Simulation summary

the [Ce(C₃H₃O₄)(OH)(H₂O)₆]²⁺ complex in water (square antiprismatic, singlet, ligand bound by 1 carboxyl O, protonated at carboxyl O; ligand, in any protonation state: malonate) was studied in B3LYP-D4/C-PCM with no outer waters, where its bond length from Ce to the ligand's carboxyl O equals 2.288 Å, its bond length from Ce to hydroxide equals 2.063 Å, its shortest bond length from Ce to water equals 2.464 Å and its longest bond length from Ce to water equals 2.560 Å.

Within B3LYP-D4/C-PCM with no outer waters, aqueous [Ce(C3H2O4)(OH)(H2O)6] (dodecahedral, doublet, ligand bound by 1 carboxyl O; ligand, in any protonation state: malonate) is found to have a bond length from Ce to the ligand's carboxyl O of 2.425 Å, a bond length from Ce to hydroxide of 2.256 Å, a shortest bond length from Ce to water of 2.626 Å and a longest bond length from Ce to water of 2.702 Å.